Computed values

AuSb2O6 (P42/mnm) by r2SCAN meta-GGA → volume 12 Å³ per atom
Rb3ReO5 (P3121) by r2SCAN meta-GGA → volume 19 Å³ per atom
Li2MnN2 (P-3m1) by r2SCAN meta-GGA → volume 8 Å³ per atom
Rb2Cu2PuS4 (C2/m) by r2SCAN meta-GGA → volume 24 Å³ per atom
Nb6VMo5 (Immm) by r2SCAN meta-GGA → volume 17 Å³ per atom
Cs3Hg2MnCl9 (R-3m) by r2SCAN+U+rVV10 → volume 29 Å³ per atom
Mg4Rh3Cu (I4/mmm) by r2SCAN meta-GGA → volume 15 Å³ per atom
CaLaAgSe3 (Cmcm) by r2SCAN+rVV10 → volume 26 Å³ per atom
SrCuAtO6 (P312) by r2SCAN+U → volume 14 Å³ per atom
K2LiRhBr6 (P-3m1) by r2SCAN+rVV10 → volume 28 Å³ per atom
Rb2CuAmCl6 (C2/m) by r2SCAN+rVV10 → volume 27 Å³ per atom
CuCr(NH3)4O4 (C2/c) by r2SCAN+U+rVV10 → volume 8 Å³ per atom